Simulation summary

amorphous Ga-Zn mixed oxide with a molar Ga-to-Zn ratio of 1:2, Zn atom (bonded to 3 O; to 4 O without the defect; 2.31 Å from the defect) at an O vacancy holding two H (charge +2; as one H on metal and a hydroxyl; the missing O was bonded to 1 Ga and 3 Zn; nearest metals Ga at 1.7 Å, Zn at 2.1 Å, Zn at 2.3 Å, Zn at 2.9 Å and Ga at 3.4 Å)
functional: LAK on r2SCAN geometries
remark: such values missed their lab check; a learned potential made the glass
⁶⁷Zn quadrupole coupling C_Q (eQV_zz/h): 47.6 MHz

amorphous Ga-Zn mixed oxide with a molar Ga-to-Zn ratio of 1:5, Zn atom (bonded to 4 O and 1 H; to 5 O without the defect; 2.09 Å from the defect) at an O vacancy holding one H (charge +1; as H on metal; the missing O was bonded to 1 Ga and 3 Zn; nearest metals Zn at 1.7 Å, Zn at 2.1 Å, Zn at 2.2 Å, Ga at 3.0 Å and Zn at 3.4 Å)
functional: LAK on r2SCAN geometries
remark: such values missed their lab check; a learned potential made the glass
⁶⁷Zn quadrupole coupling C_Q (eQV_zz/h): 17.6 MHz

amorphous In-Zn mixed oxide with a molar In-to-Zn ratio of 1:2, Zn atom (bonded to 3 O and 1 H; to 4 O without the defect; 1.71 Å from the defect) at interstitial H (charge -1; as H on metal; nearest metals Zn at 1.6 Å, Zn at 1.7 Å, In at 2.8 Å, Zn at 2.8 Å and Zn at 3.3 Å)
functional: r2SCAN
remark: such values missed their lab check; a learned potential made the glass; usually not the lowest form at this charge
⁶⁷Zn quadrupole coupling C_Q (eQV_zz/h): 22.7 MHz
asymmetry parameter of the nuclear quadrupole interaction: 0.38

amorphous In-Zn oxide (In:Zn = 1:5), Zn atom (bonded to 4 O at 1.95 to 2.05 Å), defect-free, quenched sample 6
functional: LAK on r2SCAN geometries
remark: such values missed their lab check; a learned potential made the glass
⁶⁷Zn quadrupole coupling C_Q (eQV_zz/h): 15.8 MHz

amorphous In-Zn mixed oxide with a molar In-to-Zn ratio of 1:3, Zn atom (bonded to 4 O; 3.24 Å from the defect) (the lower in coupling of 2 such) at an O vacancy with one H 2.2 Å away (charge -1; as H on metal; the missing O was bonded to 1 In and 3 Zn; the metals nearest to the vacant site are Zn at 1.6 Å, In at 1.9 Å, Zn at 2.1 Å, Zn at 2.2 Å and Zn at 3.2 Å)
functional: LAK on r2SCAN geometries
remark: such values missed their lab check; a learned potential made the glass; the structure isn't a minimum in HSE06; it may ionize in a larger cell; metals trap two of the electrons, and in HSE06 such forms are almost never as stable as charge +1; the sign means little, as η is near 1
⁶⁷Zn quadrupole coupling C_Q (eQV_zz/h): -26.4 MHz

amorphous In-Ga-Zn oxide (In:Ga:Zn = 1:3:6), Zn atom (bonded to 4 O and 1 H; to 4 O without the defect; 2.00 Å from the defect) at interstitial H (charge -1; as H on metal; nearest metals Zn at 1.7 Å, Zn at 1.9 Å, Zn at 2.0 Å, Zn at 3.1 Å and Zn at 3.4 Å)
functional: r2SCAN
remark: such values missed their lab check; a learned potential made the glass; usually not the lowest form at this charge; includes a lasting rearrangement of the glass
⁶⁷Zn quadrupole coupling C_Q (eQV_zz/h): -25.6 MHz
asymmetry parameter of the nuclear quadrupole interaction: 0.53

amorphous In-Ga-Zn oxide (In:Ga:Zn = 5:1:6), Zn atom (neighbours O at 1.91, 1.96, 1.98, 2.10 and 2.27 Å; nearest metal Zn at 2.83 Å; 2.67 Å from the defect) at interstitial H (charge +1; as a hydroxyl; nearest metals In at 2.6 Å, In at 2.6 Å, Zn at 2.7 Å, Zn at 2.7 Å and In at 3.0 Å)
functional: r2SCAN
remark: such values missed their lab check; a learned potential made the glass
⁶⁷Zn quadrupole coupling C_Q (eQV_zz/h): 16.1 MHz
asymmetry parameter of the nuclear quadrupole interaction: 0.35

amorphous Ga-Zn oxide (Ga:Zn = 1:1), Zn atom (bonded to 5 O at 1.91 to 2.28 Å), defect-free, quenched sample 6
functional: LAK on r2SCAN geometries
remark: such values missed their lab check; a learned potential made the glass; the sign means little, as η is near 1
⁶⁷Zn quadrupole coupling C_Q (eQV_zz/h): 13.6 MHz

a-InGaZnO (In:Ga:Zn = 1:2:1), Zn atom (bonded to 4 O at 1.88 to 2.17 Å), quenched structure 7, no defects
functional: r2SCAN with semicore states
remark: such values missed their lab check; a learned potential made the glass
⁶⁷Zn quadrupole coupling C_Q (eQV_zz/h): -38.0 MHz

a-InGaZnO (In:Ga:Zn = 1:1:2), Zn atom (bonded to 4 O; 2.92 Å from the defect) at two interstitial H from a split H2 (charge 0; as one H on metal and a hydroxyl; the metals nearest to either H are Zn at 1.6 Å, Zn at 2.5 Å, In at 2.6 Å, In at 2.6 Å and In at 2.8 Å)
functional: HSE06 on r2SCAN geometries
remark: such values missed their lab check; a learned potential made the glass
⁶⁷Zn quadrupole coupling C_Q (eQV_zz/h): -26.0 MHz

a-InGaZnO (In:Ga:Zn = 1:1:4), Zn atom (with a share of the trapped electrons; neighbours O at 2.04, 2.07 and 2.11 Å; nearest metal Zn at 2.67 Å; 1.57 Å from the defect) at an O vacancy with one H 3.4 Å away (charge -1; as H on metal; the missing O was bonded to 1 Ga and 2 Zn; the metals nearest to the vacant site are Zn at 1.6 Å, Zn at 1.7 Å, Zn at 2.1 Å, Zn at 2.2 Å and Zn at 3.3 Å)
functional: r2SCAN
remark: such values missed their lab check; a learned potential made the glass; it may ionize in a larger cell; metals trap two of the electrons, and in HSE06 such forms are almost never as stable as charge +1; includes a lasting rearrangement of the glass
⁶⁷Zn quadrupole coupling C_Q (eQV_zz/h): -11.5 MHz
asymmetry parameter of the nuclear quadrupole interaction: 0.81

a-InGaZnO (In:Ga:Zn = 2:1:3), Zn atom (bonded to 4 O; 2.48 Å from the defect) at interstitial H (charge -1; as H on metal; nearest metals Zn at 1.6 Å, Zn at 1.7 Å, Ga at 2.5 Å, Zn at 2.5 Å and Ga at 3.0 Å)
functional: r2SCAN
remark: such values missed their lab check; a learned potential made the glass; usually not the lowest form at this charge
⁶⁷Zn quadrupole coupling C_Q (eQV_zz/h): 27.0 MHz
asymmetry parameter of the nuclear quadrupole interaction: 0.34

amorphous In-Ga-Zn oxide (In:Ga:Zn = 2:1:2), Zn atom (bonded to 5 O; 3.01 Å from the defect) at an O vacancy with one H 2.9 Å away (charge -1; as H on metal; the missing O was bonded to 2 Ga and 1 Zn; the metals nearest to the vacant site are In at 2.1 Å, In at 2.1 Å, Zn at 2.2 Å, Zn at 3.3 Å and Ga at 3.4 Å)
functional: LAK on r2SCAN geometries
remark: such values missed their lab check; a learned potential made the glass; it may ionize in a larger cell; metals trap two of the electrons, and in HSE06 such forms are almost never as stable as charge +1; includes a lasting rearrangement of the glass
⁶⁷Zn quadrupole coupling C_Q (eQV_zz/h): -25.1 MHz

amorphous In-Zn oxide (In:Zn = 2:1), Zn atom (bonded to 5 O; to 4 O without the defect; 2.40 Å from the defect) at interstitial H (charge -1; as a hydroxyl; nearest metals Zn at 2.4 Å, In at 2.5 Å, Zn at 2.8 Å, Zn at 2.8 Å and Zn at 2.9 Å)
functional: r2SCAN
remark: such values missed their lab check; a learned potential made the glass; it may ionize in a larger cell; metals trap two of the electrons, and in HSE06 such forms are almost never as stable as charge +1; includes a lasting rearrangement of the glass
⁶⁷Zn quadrupole coupling C_Q (eQV_zz/h): 27.5 MHz
asymmetry parameter of the nuclear quadrupole interaction: 0.07

amorphous Ga-Zn oxide (Ga:Zn = 5:1), Zn atom (bonded to 4 O; to 5 O without the defect; 3.60 Å from the defect) at an O vacancy with one H 2.0 Å away (charge -1; as H on metal; the missing O was bonded to 3 Ga; the metals nearest to the vacant site are Ga at 1.2 Å, Ga at 1.5 Å, Ga at 2.9 Å, Ga at 3.3 Å and Ga at 3.5 Å)
functional: HSE06 on r2SCAN geometries
remark: such values missed their lab check; a learned potential made the glass; metals trap two of the electrons; includes a lasting rearrangement of the glass
⁶⁷Zn quadrupole coupling C_Q (eQV_zz/h): 25.2 MHz

amorphous In-Zn oxide (In:Zn = 1:1), Zn atom (bonded to 6 O; 2.90 Å from the defect) at interstitial H (charge +1; as a hydroxyl; nearest metals Zn at 2.5 Å, Zn at 2.5 Å, Zn at 2.5 Å, In at 2.7 Å and In at 2.8 Å)
functional: LAK on r2SCAN geometries
remark: such values missed their lab check; a learned potential made the glass; includes a lasting rearrangement of the glass; the sign means little, as η is near 1
⁶⁷Zn quadrupole coupling C_Q (eQV_zz/h): -10.1 MHz